First-principles data

r²SCAN+rVV10 gives barium tantalum oxynitride (space group #26) a density of 8.70 g/cm³ and a cohesive energy of 6.94 eV/atom.